a-SiO2 with OH coverage of 4.1 nm⁻², surface O atom (bonded to H and Si, and to Ti of the adsorbate; donating an H bond to O; 0.6 Å below the adsorbate-free surface's top heavy atom) beside intact adsorbed TiF4, coverage 0.69 × 10¹⁴ cm⁻² by r²SCAN+rVV10 (remark: one small patch, and a learned potential made the glass; the surface is metastable, as it has a lower form) => oxygen–hydrogen bond length 0.99 Å, oxygen–silicon bond length 1.63 Å, O–Ti bond length to the adsorbate 2.27 Å, length of the hydrogen bond donated to oxygen, measured between H and the acceptor 1.62 Å
(0001)-oriented α-Al2O3 with its surface hydroxylated to 15.3 bridging OH per nm², surface O atom (bonded to H and Al, and to Nb of the adsorbate; donating 2 H bonds to O; 0.4 Å above the adsorbate-free surface's top heavy atom) beside intact adsorbed NbF5, coverage 0.73 × 10¹⁴ cm⁻² by r²SCAN+rVV10 (remark: a bond of the surface opens) => oxygen–hydrogen bond length 1.00 Å, oxygen–aluminum bond length 1.96 Å, O–Nb bond length to the adsorbate 2.12 Å, shortest donated H···O hydrogen-bond length 1.89 Å
amorphous HfO2 with 6.7 OH per nm², surface O atom (bonded to H and Hf, and to Sn of the adsorbate; donating an H bond to O; level with the adsorbate-free surface's top heavy atom) beside intact adsorbed Sn(NMe2)4, coverage 0.84 per nm² by r²SCAN+rVV10 (remark: one small patch, and a learned potential made the glass; at best metastable, as a reacted form is lower; a bond of the surface opens) => oxygen–hydrogen bond length 1.00 Å, oxygen–hafnium bond length 2.09 Å, O–Sn bond length to the adsorbate 2.13 Å, length of the hydrogen bond donated to oxygen, measured between H and the acceptor 1.58 Å
a-InGaZnO4 with OH coverage of 6.9 nm⁻², surface O atom (bonded to H and Ga; accepting an H bond from O; 0.4 Å below the surface's top heavy atom) by r²SCAN+rVV10 (remark: one small patch, and a learned potential made the glass; the surface is metastable, as it has a lower form) => oxygen–hydrogen bond length 0.96 Å, oxygen–gallium bond length 1.82 Å, hydrogen-bond distance to the H of the donor O–H group 2.26 Å